Simulation summary

Calculations on LiSrAs (space group P6_3/mmc) with revTPSS yield a ΔEf of -1.10 eV atom⁻¹.
Calculations on CaMg2Cu3 (space group P4/mmm) with WC (remark: doubtful: it includes the strain energy of another functional's geometry) yield a ΔEf of -0.03 eV atom⁻¹.
Calculations on BaZn2Al (space group R-3m) with vdW-DF3-opt2 yield a ΔEf of -0.22 eV atom⁻¹.
With PBEsol, we obtain for CdZnIn4O8 (space group R3m) a ΔEf of -1.50 eV atom⁻¹.